| formula | space group | method | result |
|---|---|---|---|
| monoclinic C<sub>13</sub>H<sub>11</sub>N<sub>3</sub>O<sub>3</sub> | Pc | r2SCAN+rVV10 | smallest carbon–carbon separation d<sub>min</sub> 1.37 angstrom |
| hexagonal RbBaSb | P6<sub>3</sub>/mmc | r2SCAN+rVV10 | Ba–Sb nearest-neighbor distance 3.50 angstrom; smallest rubidium–rubidium separation d<sub>min</sub> 3.72 angstrom |
| tetragonal Mg<sub>4</sub>PdSn<sub>3</sub> | P4/mmm | DFT (r2SCAN) | Mg–Pd nearest-neighbor distance 2.76 angstrom; Mg–Sn nearest-neighbor distance 3.15 angstrom |
| Ba8AgIn2 | C2/m | DFT (r2SCAN) | Ba–In nearest-neighbor distance 3.55 angstrom; Ba–Ag nearest-neighbor distance 3.56 angstrom |
| NaTl2RuCl6 | Fm-3m, No. 225 | r2SCAN+rVV10 | Ru–Cl nearest-neighbor distance 2.35 angstrom; Na–Cl nearest-neighbor distance 2.64 angstrom; Tl–Cl nearest-neighbor distance 3.53 angstrom |
| Ti2Cu3Al | P63/mmc | DFT (r2SCAN) | smallest copper–copper separation d<sub>min</sub> 2.41 angstrom; Cu–Al nearest-neighbor distance 2.46 angstrom; Ti–Cu nearest-neighbor distance 2.83 angstrom |
| trigonal V<sub>10</sub>Si<sub>6</sub>B | P-31m | DFT (r2SCAN) | V–B nearest-neighbor distance 2.12 angstrom; smallest vanadium–vanadium separation d<sub>min</sub> 2.41 angstrom; V–Si nearest-neighbor distance 2.47 angstrom |
| tetragonal CoNi<sub>2</sub>Pt | P4/mmm | DFT (r2SCAN) | Co–Pt nearest-neighbor distance 2.56 angstrom; smallest nickel–nickel separation d<sub>min</sub> 2.56 angstrom |
| rhombohedral Sc<sub>2</sub>Rh<sub>2</sub>Zn<sub>15</sub> | R-3m | DFT (r2SCAN) | smallest zinc–zinc separation d<sub>min</sub> 2.48 angstrom; Rh–Zn nearest-neighbor distance 2.63 angstrom; Sc–Rh nearest-neighbor distance 2.66 angstrom |
| orthorhombic BaCa<sub>2</sub>MnSe<sub>4</sub> | Cmcm | r2SCAN+rVV10 | Mn–Se nearest-neighbor distance 2.47 angstrom; Ca–Se nearest-neighbor distance 2.89 angstrom; Ba–Se nearest-neighbor distance 3.29 angstrom |
| KZn(HPO4)(H2PO4)·H2O | P-1 | DFT (r2SCAN) | H–O nearest-neighbor distance 0.97 angstrom; P–O nearest-neighbor distance 1.51 angstrom; Zn–O nearest-neighbor distance 1.92 angstrom; K–O nearest-neighbor distance 2.81 angstrom |
| tetragonal Ti<sub>2</sub>Pd<sub>9</sub>Pt | P4/mmm | DFT (r2SCAN) | Ti–Pd nearest-neighbor distance 2.67 angstrom; smallest palladium–palladium separation d<sub>min</sub> 2.73 angstrom; Pd–Pt nearest-neighbor distance 2.76 angstrom |